Compound; Symmetry; Case; Functional; Remark; Result
hydroxylated monoclinic HfO₂(1̄11) with terminal and bridging OH densities of 2.3 and 2.3 nm⁻² respectively; -; "band of the scissor of CH2 bonded to two C (mixed with the antisymmetric deformation of CH3 bonded to C; one mode per cell) at the reacting site after the step O-H* + Si(nPr)Cl3 → O-Si(nPr)Cl2* + HCl, cell covering 1.3 square nanometres"; PBEsol; "not checked against measurements; the product may have lower forms"; infrared intensity per cell for polarization perpendicular to the surface 0.5 km/mol
reactant complex of the gas-phase protolysis Ta(N(CH₃)₂)5 + CH₃OH → Ta(N(CH₃)₂)4(CH₃O) + HN(CH₃)₂; -; singlet state; PBE0-D3(BJ)//ωB97X-D3(BJ); not checked against measurements; enthalpy at 298 K with respect to the infinitely separated reactants -24.1 kJ mol⁻¹
β-Ga2O3; C2/m; Be on Ga's site next to Cl on O's site, charge +1, spin 1/2, on the Ga site with 4 O at a mean 1.84 Å and the O site with 3 Ga at a mean 1.91 Å, about C1 symmetry, nucleus: Cl with 1 Be at 2.15 Å and 2 Ga at 2.36 to 2.40 Å, part of the defect, 2.89 Å from the atom with the most spin; DD-PBE0 on HSE06 geometries; -; "eQV_zz/h for ³⁵Cl 15.9 MHz; Voronoi spin population of the atom 0.021 electrons"
α-cristobalite SiO₂(101) with a single-silanol density of 4.9 nm⁻²; -; gain peak (mostly the umbrella of CH3 bonded to Al) in the infrared difference spectrum (after less before, reacting groups only, field normal to the surface, 20 cm-1 line width) of the step Hf-O-H* + AlMe3 → Hf-O-AlMe2* + CH4 (earlier: HfCl4 binds at O-H and loses Cl as HCl, then H2O replaces the grafted group's Cl with OH, releasing HCl (three times)), cell covering 1.6 square nanometres; r²SCAN+rVV10; "not checked against measurements; the product may have lower forms"; infrared intensity per cell of a single line as high as the gain peak 24 km/mol
a shorted capacitor of polar (Pca21) Hf0.5Zr0.5O2 (001) between Si-ended CoSi2(001) electrodes; -; 10 cation planes thick, ordered alloy, fluorite-type CoSi2 strained to fit the film, abrupt single-domain model, polarization counted from cubic fluorite; TASK on r²SCAN+rVV10 geometries; "not checked against measurements; the electrode is strained by up to 5.1%"; out-of-plane electric field in the film (negative when opposite to the polarization) 0.2 MV/cm
P-doped layered hexagonal GaN, held flat, with P on 4.17% of anion sites; -; Ga₄₈P₂N₄₆ supercell, zero stress; r²SCAN+rVV10; -; "mean atomic charge of Ga from Bader analysis 1.67 e; mean atomic charge of N from Bader analysis -1.69 e; mean atomic charge of P from Bader analysis -1.16 e"
zirconium silicate; I4₁/amd; P_{Si}–N_{O} center, charge 0, Cs symmetry, local vibrational mode: the highest of 2, mainly a stretch of P-N; r2SCAN; its lab check passed, but had no case like this; change in harmonic vibrational frequency on ¹⁵N labelling of the ¹⁴N atom of the defect -24.6 cm-1
α-quartz GeO2; P3121; Ti on Ge's site, charge +1, spin 1/2, about C1 symmetry, nucleus: Ti with 4 O at 1.76 to 1.99 Å, part of the defect, 1.99 Å from the atom with the most spin; r²SCAN on HSE06 geometries; "transition-metal guests' couplings missed their lab check; a lower, rearranged state exists; much of the isotropic part may be the PAW potential's error; the orbital term is left out, and may be large; in a test radical the isotropic part was over 25% off the all-electron value"; isotropic hyperfine parameter a for ⁴⁷Ti 9.16 MHz
H-terminated Ge(001)-(2×1) except at the reaction site; -; reaction F* + H* → HF(g) (recombinative desorption) at neighbouring atoms of two dimers in one row (Ge-F and Ge-H), cell cross-section 2.56 nm² parallel to the surface; RPBE//r²SCAN+rVV10; r2SCAN+rVV10 missed its lab check on barriers; "barrier height 1.67 eV; reverse barrier from the adsorbed products 0.36 eV; overall reaction barrier, maximum energy rise from any state to a subsequent state, including product desorption 1.67 eV"
SiCl₄* on Si-terminated tetragonal WSi₂(112) with W* preadsorbed at 18.5 nm⁻²; -; 1.24 nm² of surface per periodic cell; rev-vdW-DF2; "this method missed its lab check on clean surfaces; an adsorbed state may be short-lived; it may split as it lands; the layer is metastable"; binding energy to the surface (negative if bound) -1.33 eV
gaseous ZrEt4; -; name: tetraethylzirconium; binary-encounter-Bethe (BEB) theory on G0W0 levels//ωB97X-D3(BJ); not checked against measurements; "electron-impact TICS at 70 eV 31.4 Å²; electron-impact TICS at 100 eV 30.1 Å²; electron-impact TICS at 200 eV 23.3 Å²; electron-impact TICS at 500 eV 13.4 Å²; electron-impact TICS at 1000 eV 8.08 Å²"
bixbyite In2O3; Ia-3; Mg on In's site next to a vacancy of In, on the In site with 6 O neighbours at a mean 2.18 Å and the In site with 6 O neighbours at a mean 2.19 Å, net spin 3 μB at charge +1 and 2 μB at charge 0; HSE06; the same atoms are lower as another defect; "transition level ε(+/0) measured from the VBM 0.74 eV; transition level ε(+/0) measured down from the CBM 1.87 eV"
ethylenediamine-assisted hydrolysis of the Si–O bond in Si(OSiH₃)₃-OH (SiO₂ cluster model) in aqueous solution; -; explicit solvation by 3 further H2O, 1 mol dm⁻³ etchant, by an associative mechanism; ωB97M-V/SMD//B3LYP-D4; this method missed its lab check; "electronic energy of the reactant complex relative to the isolated reactants -71.6 kJ mol⁻¹; Eel(TS1) − Eel(separated reactants) for Si–O bond formation with H transfer -25.7 kJ mol⁻¹; electronic energy of adduct IM1 with respect to the separated reactants -39.1 kJ mol⁻¹; ΔE(TS2, H transfer) relative to separated reactants -37.7 kJ mol⁻¹; electronic energy change on forming the second intermediate (an adduct) from the isolated reactants -66.3 kJ mol⁻¹; E_elec(TS3, H transfer) − ΣE_elec(isolated reactants) -26.1 kJ mol⁻¹"
Ag in place of one Ti atom 0.2 Å below the Si/Ti-terminated Ti5Si3(0001) surface; -; -; r²SCAN+rVV10 on rescaled rev-vdW-DF2 geometries; "the same calculation in rev-vdW-DF2 missed its lab check on pure metals; the slab may have a lower magnetic state"; substitution energy E_sub (Ag on the Ti site, elemental solid reference states) 0.71 eV
non-crystalline In-Ga oxide of metal composition In:Ga = 2:1; -; "O atom (bonded to 4 In; 3.88 Å from the defect) at an O vacancy (charge 0; the missing O was bonded to 2 In and 1 Ga; nearest metals In at 1.6 Å, Ga at 1.7 Å, In at 2.6 Å, In at 3.3 Å and In at 3.6 Å)"; r2SCAN; "not checked against measurements; a learned potential made the glass; with the core hole its sign may differ"; "O 1s XPS binding energy shift (initial-state approximation) referenced to the mean of all O sites in the defect-free film 0.15 eV; initial-state ΔBE(O 1s) vs. the same atom without the defect -0.32 eV"
non-crystalline In-Ga oxide of metal composition In:Ga = 1:2; -; O atom (bonded to 2 In and 2 Ga at 2.00 to 2.36 Å), melt-quench model no. 8, without defects; LAK on r²SCAN geometries; "such values missed their lab check; a learned potential made the glass"; ¹⁷O QCC (C_Q) -2.69 MHz
amorphous Ga-Zn oxide (Ga:Zn = 2:1); -; "O atom (bonded to 2 Ga and 1 Zn; 2.72 Å from the defect) at interstitial H (charge -1; as a hydroxyl; nearest metals Ga at 2.4 Å, Zn at 2.5 Å, Zn at 2.6 Å, Zn at 2.6 Å and Ga at 2.7 Å)"; r2SCAN; "such values missed their lab check; a learned potential made the glass; metals trap two of the electrons; includes a lasting rearrangement of the glass"; "¹⁷O QCC (C_Q) 3.79 MHz; electric-field-gradient (EFG) asymmetry η 0.35"
amorphous mixed oxide of indium, gallium and zinc in the atomic proportions 1:1:2; -; "O atom (bonded to 2 In and 2 Zn; 2.50 Å from the defect) at an O vacancy holding one H (charge -1; as H on metal; the missing O was bonded to 2 In and 2 Zn; nearest metals Zn at 1.7 Å, Zn at 2.0 Å, In at 2.1 Å, In at 2.1 Å and In at 3.1 Å)"; LAK on r²SCAN geometries; "such values missed their lab check; a learned potential made the glass; it may ionize in a larger cell; metals trap two of the electrons, and in HSE06 such forms are almost never as stable as charge +1"; ¹⁷O QCC (C_Q) -1.97 MHz
first transition state in the aqueous cleavage of the Si-O bond of Si(CH2CH2CF3)(OH)2-OSiH3 (a cluster model of a low-k film or a silane's monolayer) by OH⁻; -; "3 further explicit waters, etchant at 1 mol/L, associative path; at this point: Si-O forms"; B3LYP-D4/C-PCM; -; "length of the Si–O bond to the leaving group 1.682 Å; magnitude of the imaginary wavenumber 172 cm-1; silicon–oxygen separation along the forming bond 2.396 Å; angle between the forming bond and the leaving-group bond 175 °"
atomic N adsorbed on Ir(111) precovered with 1.9 hfac per nm²; -; 1.61 nm² cell, hfac: hexafluoroacetylacetonate; RPBE//rev-vdW-DF2; the same calculation in rev-vdW-DF2 missed its lab check on clean surfaces; E_f (vs. NH₃(g), H₂(g)) 1.06 eV
non-crystalline In-Zn oxide of metal composition In:Zn = 2:1; -; "Zn atom (bonded to 3 O and 1 H; to 4 O without the defect; 1.82 Å from the defect) at interstitial H (charge -1; as H on metal; nearest metals In at 1.7 Å, Zn at 1.8 Å, In at 2.1 Å, In at 3.3 Å and In at 3.4 Å)"; HSE06 on r²SCAN geometries; "such values missed their lab check; a learned potential made the glass; usually not the lowest form at this charge"; electric quadrupole interaction constant C_Q(⁶⁷Zn) 52.6 MHz
β-silicon nitride; -; Ti_{Si}–C_{Si} center, μ_tot(q = -2) = 0 μB, μ_tot(q = -3) = 1 μB, q = -3 in a metastable atomic configuration; HSE06; "the spin is unsure; such values missed their lab check"; "reorganisation energy λ for q = -2, starting at the q = -3 equilibrium geometry 0.74 eV; Huang–Rhys S of the final charge state -2 after a vertical transition at the geometry of charge state -3 13; effective harmonic phonon energy of the q = -2 potential energy curve in the -2/-3 configuration coordinate diagram 47 meV; reorganisation energy λ for q = -3, starting at the q = -2 equilibrium geometry 0.73 eV; Huang–Rhys S of the final charge state -3 after a vertical transition at the geometry of charge state -2 13; effective harmonic phonon energy of the q = -3 potential energy curve in the -2/-3 configuration coordinate diagram 46 meV"
gaseous CF3CF=CH2; -; name: 2,3,3,3-tetrafluoropropene; G0W0@ωB97X-D3(BJ)//ωB97X-D3(BJ); not checked against measurements; binding energy of occupied level 17 counted down from the HOMO, degenerate levels counted once 41.3 eV
gas-phase ion-pair formation e⁻ + CuCp(PH3) → Cu(PH3)⁺ + Cp⁻ + e⁻; -; -; CCSD(T)//ωB97X-D3(BJ); not checked against measurements; reaction threshold energy from thermochemistry at 0 K 8.03 eV